Formula; Space group; Case; Functional; Remark; WF [eV]
monoclinic CrAs2(1 0 0) surface; C2/m; film thickness 11.5 Å; DFT-r2SCAN; doubtful; 4.68
L12 TaRh3; Pm-3m; (111) surface, 13.3 Å film; WC+SOC; -; 5.02
tetragonal Ta2Nb(1 0 0) surface; I4/mmm; film thickness 6.6 Å; DFT-r2SCAN; -; 3.93
trigonal In3PAs2(10-10) surface; P-3m1; film thickness 13.7 Å; DFT-PBEsol; -; 4.52
LaCuAlSi2; I-4m2; (100) surface, 6.1 Å film; DFT-PBEsol; -; 3.86
rhombohedral MgVN2(10-10) surface; R-3m; film thickness 5.0 Å; mBEEF; -; 3.81
trigonal Pt2ZnGe2(10-10) surface; P-3m1; film thickness 11.2 Å; DFT-PBEsol; -; 4.82
tetragonal Y4ZnAl3(1 1 0) surface; P4/mmm; film thickness 12.4 Å; TM; -; 3.56
tetragonal Hf4CuP(1 0 1) surface; P4/mcc; film thickness 6.0 Å; DFT-HSE06; -; 3.60
BaPt2Ga2; -; (100) thin film, approx. thickness 9 Å, Sn instead of the outermost Ga; DFT-HSE06; -; 3.37
orthorhombic BaCu2Ga5(0 1 0) surface; Immm; film thickness 14.2 Å; DFT-r2SCAN; -; 3.93
half-Heusler MgCuSb(1 1 0) surface; F-43m; film thickness 8.7 Å; DFT-r2SCAN; doubtful; 3.79
hexagonal Ti4GaGeN2(11-20) surface; P-6m2; film thickness 4.5 Å; vdW-DF3-opt1; -; 3.64
rhombohedral V3Mn2Al2(10-11) surface; R-3m; film thickness 10.6 Å; DFT-r2SCAN; doubtful; 4.48
hexagonal Ti4SnPN2(11-20) surface; P-6m2; film thickness 7.8 Å; DFT-HSE06; -; 3.60
tetragonal Zr8Bi(0 0 1) surface; I4/mmm; film thickness 4.2 Å; DFT-HSE06; -; 3.47
orthorhombic RuNiSi(0 0 1) surface; Pnma; film thickness 10.4 Å; DFT-PBEsol; -; 4.80
tetragonal TaPd2Cu(1 0 0) surface; I4/mmm; film thickness 5.8 Å; DFT-r2SCAN; -; 4.76
trigonal AlNbCN(11-20) surface; P3m1; film thickness 4.8 Å; DFT (LDA); -; 3.78
monoclinic CoMnS3(1 0 0) surface; P21/m; film thickness 11.3 Å; DFT-HSE06; doubtful; 5.79
monoclinic Zr8N3O2(1 1 0) surface; C2/m; film thickness 11.0 Å; WC; -; 2.37
Pd2Sn3; P63/mmc; (0001) surface, 6.5 Å film; DFT-PBEsol; doubtful; 3.91
SrMnSb2; P4/nmm; (101) surface, 4.1 Å film; HSEsol; "not the ground state; doubtful"; 3.82
orthorhombic WMo2Ge6(0 1 0) surface; Immm; film thickness 4.1 Å; r2SCAN+SOC; -; 4.61
Ra2PdO3; Immm; (010) surface, 8.2 Å film; DFT (LDA); -; 3.04
Pd3Au3Cu2; Immm; (100) surface, 7.8 Å film; HSE12; -; 5.06
V4Cr2Mn3; P-3m1; (0001) surface, 14.9 Å film; DFT-PBEsol; -; 4.40
trigonal Ca2Ag6Zn(10-10) surface; P-3m1; film thickness 10.1 Å; DFT-r2SCAN; -; 3.27
Ba2Sr6Ca; C2/m; (100) surface, 6.2 Å film; r2SCAN+SOC; -; 2.46
ScZnSn; Pnma; (010) surface, 6.4 Å film; DFT-HSE06; -; 4.06
monoclinic PtGeSb(0 0 1) surface; P21/c; film thickness 8.8 Å; DFT-HSE06; -; 4.73
CaY3; -; (0001) thin film, ~11 Å thick ({0001} of the parent hexagonal lattice), outermost Ca replaced by Mg; DFT-PBEsol; -; 3.26